Q: What does DFT (LDA) give for a PtNi$_3$(001) slab [C2/c] (film thickness 3.7 Å)?
A: The net spin moment is 0.66 μ_B/atom.

Task: estimate the SevenNet-0 (machine-learned potential) result for the (110) surface of anatase TiO2 [I41/amd] (4.0 Å film).
Answer: surface energy 1.32 J/m²
Experiment gives TiO2 (anatase, I41/amd) a mean surface energy of 0.7 J/m².

Task: estimate the DFT (LDA) result for a NbPt$_2$(001) slab [Immm] (film thickness 8.5 Å).
Answer: vacuum work function 5.55 eV

Task: estimate the DFT-r2SCAN result for Al5As2PSb2 [C2] (remark: doubtful: it includes the strain energy of another functional's geometry).
Answer: excess enthalpy over a mechanical mixture of C2 Al$_5$As$_3$Sb$_2$ and C2 Al$_5$P$_3$Sb$_2$ 0.649 meV/atom